First-principles data

Crystal & System & Theory & Remark & Result \\
\hline
polar orthorhombic (Pca21) Hf0.5Zr0.5O2 with Nb on 6.25% of the cation sites and N on 3.12% of the anion sites & stress-free, one quasi-random Hf15Zr15Nb2O62N2 cell, single domain, axis 1 the long one and 3 along the polarization as counted from fluorite & DFT-r2SCAN & not checked against measurements & C11 352 GPa; C22 399 GPa; C33 399 GPa; C23 130 GPa; C13 100 GPa; C12 130 GPa \\
wurtzite-type ZnO with beryllium substituted on 8.33% of the cation sites & film orientation (0001), -3% biaxial strain, single quasi-random Zn44Be4O48 supercell, mono-domain & DFT (LDA) & not checked against measurements & C11 236 GPa; C12 150 GPa; C13 139 GPa; C33 314 GPa; C44 36 GPa \\
polar orthorhombic (Pca21) HfO2 & (001) film at -2% biaxial strain, single domain, axis 1 the long one and 3 along the polarization as counted from fluorite & DFT-r2SCAN & not checked against measurements & C11 474 GPa; C22 431 GPa; C33 444 GPa; C23 156 GPa; C13 143 GPa; C12 202 GPa \\
polar Pca2₁ HfO2 containing Ca on 3.12% of cation sites together with compensating O-site vacancies on 1.56% of O sites & Hf31CaO63 SQS (one configuration), (111) film, in-plane strain -2% biaxial, single domain, long axis labelled 1, polarization axis labelled 3 with its sense taken from the fluorite parent & DFT (LDA) & not checked against measurements & C11 450 GPa; C22 414 GPa; C33 394 GPa; C23 145 GPa; C13 155 GPa; C12 193 GPa \\
polar Pca2₁ Hf0.5Zr0.5O2 containing Al on 6.25% of cation sites together with compensating O-site vacancies on 1.56% of O sites & at zero stress, single quasirandom Hf15Zr15Al2O63 supercell without domain walls, tensor axes: 1 long axis, 3 along P (P = 0 in fluorite) & DFT (LDA) & not checked against measurements & C11 357 GPa; C22 398 GPa; C33 399 GPa; C23 138 GPa; C13 115 GPa; C12 147 GPa \\
w-Al0.67Sc0.33N:(Be,O) with Be substituting 4.17% of cations and O substituting 4.17% of anions & single-domain, fully relaxed Al30Sc16Be2N46O2 supercell, one special quasi-random structure & DFT-r2SCAN & not checked against measurements & C11 296 GPa; C12 139 GPa; C13 125 GPa; C33 208 GPa; C44 101 GPa \\
polar Pca2₁ ZrO2 containing Ca on 3.12% of cation sites together with compensating O-site vacancies on 1.56% of O sites & Zr31CaO63 SQS (one configuration), (111) film, in-plane strain -3% biaxial, single domain, long axis labelled 1, polarization axis labelled 3 with its sense taken from the fluorite parent & DFT (LDA) & not checked against measurements & C11 426 GPa; C22 390 GPa; C33 348 GPa; C23 127 GPa; C13 162 GPa; C12 198 GPa \\
ZrO2 (polar orthorhombic, Pca2_1) with Ge on 6.25% of cation sites, dopants filling adjacent cation planes in turn, the planes perpendicular to the orthorhombic c axis of the polar phase & fully relaxed (zero stress), Zr30Ge2O64 supercell, single ferroelectric domain, Voigt axes 1 ∥ long lattice vector and 3 ∥ P counted from fluorite & DFT-PBEsol & not checked against measurements & C11 308 GPa; C22 355 GPa; C33 371 GPa; C23 128 GPa; C13 102 GPa; C12 120 GPa \\
gadolinium- and scandium-doped Pca2_1 Hf0.5Zr0.5O2 with the two dopants on 3.12% and 3.12% of the cation sites respectively and 1.56% of the O sites vacant for charge compensation & at zero stress, single quasirandom Hf15Zr15GdScO63 supercell without domain walls, tensor axes: 1 long axis, 3 along P (P = 0 in fluorite) & DFT-r2SCAN & not checked against measurements & C11 358 GPa; C22 387 GPa; C33 387 GPa; C23 126 GPa; C13 109 GPa; C12 140 GPa \\
polar orthorhombic (Pca21) ZrO2 with Sr on 6.25% of the cation sites and compensating vacancies on 3.12% of the O sites & (111) film at 0% biaxial strain, one quasi-random Zr30Sr2O62 cell, single domain, axis 1 the long one and 3 along the polarization as counted from fluorite & DFT-r2SCAN & not checked against measurements & C11 320 GPa; C22 335 GPa; C33 344 GPa; C23 112 GPa; C13 100 GPa; C12 125 GPa \\
Zn-Hf co-doped wurtzite AlN with 16.7% Zn and 16.7% Hf on the cation sites & film orientation (0001), +1% biaxial strain, single quasi-random Al32Zn8Hf8N48 supercell, mono-domain & r2SCAN+rVV10 & not checked against measurements & C11 310 GPa; C12 135 GPa; C13 122 GPa; C33 242 GPa; C44 100 GPa \\
polar o-ZrO2 co-doped on the cation sublattice with Mg (3.12%) and W (3.12%) & at zero stress, single quasirandom Zr30MgWO64 supercell without domain walls, tensor axes: 1 long axis, 3 along P (P = 0 in fluorite) & DFT-HSE06 & not checked against measurements & C11 300 GPa; C22 384 GPa; C33 381 GPa; C23 120 GPa; C13 79 GPa; C12 111 GPa \\
polar Pca2₁ Hf0.5Zr0.5O2 containing Ga on 6.25% of cation sites together with compensating O-site vacancies on 1.56% of O sites & Hf15Zr15Ga2O63 SQS (one configuration), (111) film, in-plane strain 0% biaxial, single domain, long axis labelled 1, polarization axis labelled 3 with its sense taken from the fluorite parent & DFT (LDA) & not checked against measurements & C11 364 GPa; C22 399 GPa; C33 398 GPa; C23 140 GPa; C13 122 GPa; C12 153 GPa \\
polar orthorhombic (Pca21) ZrO2 with Al on 3.12% of the cation sites, Y on 3.12% of the cation sites and compensating vacancies on 1.56% of the O sites & stress-free, one quasi-random Zr30AlYO63 cell, single domain, axis 1 the long one and 3 along the polarization as counted from fluorite & DFT (LDA) & not checked against measurements & C11 360 GPa; C22 381 GPa; C33 373 GPa; C23 131 GPa; C13 119 GPa; C12 150 GPa \\
Zr-substituted wurtzite AlN (cation-site fraction 6.25%) with compensating cation vacancies (cation-site fraction 2.08%) & film orientation (0001), +1% biaxial strain, single quasi-random Al44Zr3N48 supercell, mono-domain & DFT-PBEsol & not checked against measurements & C11 329 GPa; C12 127 GPa; C13 110 GPa; C33 265 GPa; C44 109 GPa \\
Nb- and N-doped o-Hf0.5Zr0.5O2 (Pca2₁), Nb on 12.5% of cation sites and N on 6.25% of anion sites & at zero stress, single quasirandom Hf14Zr14Nb4O60N4 supercell without domain walls, tensor axes: 1 long axis, 3 along P (P = 0 in fluorite) & DFT-HSE06 & not checked against measurements & C11 352 GPa; C22 414 GPa; C33 413 GPa; C23 134 GPa; C13 98 GPa; C12 128 GPa \\
wurtzite-type GaN with yttrium substituted on 8.33% of the cation sites & single-domain, fully relaxed Ga44Y4N48 supercell, one special quasi-random structure & DFT (LDA) & not checked against measurements & C11 324 GPa; C12 139 GPa; C13 113 GPa; C33 334 GPa; C44 85 GPa \\
Ca-Hf co-doped wurtzite GaN with 8.33% Ca and 8.33% Hf on the cation sites & film orientation (0001), 0% biaxial strain, single quasi-random Ga40Ca4Hf4N48 supercell, mono-domain & DFT (LDA) & not checked against measurements & C11 301 GPa; C12 137 GPa; C13 113 GPa; C33 301 GPa; C44 79 GPa \\
polar orthorhombic (Pca21) HfO2 with Lu on 6.25% of the cation sites and Nb on 6.25% of the cation sites & stress-free, one quasi-random Hf28Lu2Nb2O64 cell, single domain, axis 1 the long one and 3 along the polarization as counted from fluorite & DFT-PBEsol & not checked against measurements & C11 378 GPa; C22 390 GPa; C33 380 GPa; C23 129 GPa; C13 115 GPa; C12 147 GPa \\
polar o-ZrO2 co-doped on the cation sublattice with Y (6.25%) and Nb (6.25%) & Zr28Y2Nb2O64 SQS (one configuration), (001) film, in-plane strain 0% biaxial, single domain, long axis labelled 1, polarization axis labelled 3 with its sense taken from the fluorite parent & DFT (LDA) & not checked against measurements & C11 390 GPa; C22 386 GPa; C33 365 GPa; C23 131 GPa; C13 126 GPa; C12 161 GPa \\
wurtzite-type AlN & stress-free, single domain & DFT-r2SCAN & - & C11 407 GPa; C12 138 GPa; C13 105 GPa; C33 384 GPa; C44 123 GPa \\
polar o-HfO2 co-doped on the cation sublattice with Sc (6.25%) and Nb (6.25%) & at zero stress, single quasirandom Hf28Sc2Nb2O64 supercell without domain walls, tensor axes: 1 long axis, 3 along P (P = 0 in fluorite) & DFT-r2SCAN & not checked against measurements & C11 369 GPa; C22 408 GPa; C33 402 GPa; C23 130 GPa; C13 103 GPa; C12 138 GPa \\
Mg-Hf co-doped wurtzite AlN with 4.17% Mg and 4.17% Hf on the cation sites & single-domain, fully relaxed Al44Mg2Hf2N48 supercell, one special quasi-random structure & DFT-HSE06 & not checked against measurements & C11 380 GPa; C12 141 GPa; C13 115 GPa; C33 338 GPa; C44 116 GPa \\
wurtzite-type AlN with scandium substituted on 27.1% of the cation sites & film orientation (0001), 0% biaxial strain, single quasi-random Al35Sc13N48 supercell, mono-domain & r2SCAN+rVV10 & not checked against measurements & C11 327 GPa; C12 148 GPa; C13 131 GPa; C33 242 GPa; C44 104 GPa \\